DFT results

V6Si4O17 [P1] (temperature: 300) was studied in r2SCAN+U, where its four-phonon scattering fraction for heat-carrying modes at room temperature from the Boltzmann transport equation with r2SCAN+U equals 15.9 % and its r2SCAN+U BTE phonon MFP at 50% thermal conductivity accumulation at room temperature equals 32.6 nm. Within r2SCAN, a (111)-oriented intermetallic Sc2CdZn surface [Fm-3m] is found to have a WF of 3.37 eV. K4AuI3 [Cmmm] was studied in r2SCAN+rVV10, where its net magnetization equals 0.00 μB/atom. FeOF [Pmn21] (temperature: 300, grain: 50) was studied in r2SCAN+U, where its four-phonon scattering fraction for heat-carrying modes at room temperature from the Boltzmann transport equation with r2SCAN+U equals 7.6 %, its r2SCAN+U BTE phonon MFP at 50% thermal conductivity accumulation at room temperature equals 10.5 nm and its κL/κL,bulk for 50 nm grains at room temperature (r2SCAN+U) equals 72 %.